Compound	Case	Theory	Remark	Binding energy (positive if bound) relative to 2 separate atoms of interstitial H 8.3 Å into the Si0.75Ge0.25 (Fermi level at the VBM of Si0.75Ge0.25) [eV]
Si vacancy with added 2 H near the interface of pseudomorphic Si0.75Ge0.25 on Si(001)	distance from interface 1 into the Si0.75Ge0.25: 3.4 Å	DFT (r2SCAN)	one site in one model; a nearby site is lower; a lower state of another sort isn't counted; not checked against measurements	3.94